Calculated properties

ZnCdSeTe (P3m1, no. 156)
functional: DFT (r2SCAN)
theoretical band gap: 0.35 eV

CuCl2 (copper(II) chloride), 2D slab, under an in-plane biaxial strain of +0.5%
functional: HSEsol
largest local spin magnetic moment μ_spin: 0.603 Bohr magnetons

HfSSe (P3m1, no. 156), biaxially strained by -1.2% in the (0001) plane
functional: PBE+D3(BJ)
remark: without LO-TO splitting
ω_max(Γ): 312 cm^-1

K2BrI (P4/mmm, no. 123)
functional: DFT (LDA)
shear modulus (VRH average): 12.05 GPa
E_Hill: 31.01 GPa
elastic constant C11: 53.63 GPa
elastic constant C12: 9.22 GPa
elastic constant C13: 9.96 GPa